Formula	Space group	System	Functional	Remark	Result	experiment
Te4O9	R-3	Ag atom occupying a Te lattice site (6-fold site), 1 in 8	HSE06+D3(BJ)	doubtful: a hybrid seldom loses a moment, so this one has probably kept a false state from its start	theoretical largest energy gap near the Fermi level 1.944 eV; theoretical highest occupied to lowest unoccupied eigenvalue gap 0.000 eV; total magnetization of the cell 0.000 μ_B; maximum site-projected spin moment 0.000 μ_B	-
Zr3S2Se4	P3m1	-	HSE06+D3(BJ)	-	theoretical largest energy gap near the Fermi level 1.011 eV; theoretical highest occupied to lowest unoccupied eigenvalue gap 1.011 eV	-
ZnCrAlS4	Imma	-	GGA-PBEsol	-	theoretical largest energy gap near the Fermi level 0.532 eV; theoretical highest occupied to lowest unoccupied eigenvalue gap 0.532 eV	-
2H-WTe2	-	-	PBE0	-	theoretical largest energy gap near the Fermi level 1.941 eV; theoretical highest occupied to lowest unoccupied eigenvalue gap 1.941 eV	WTe2 (1T', 6-layer polytype): band gap = 0.06 eV (quantum spin Hall monolayer on bilayer graphene/6H-SiC, ARPES)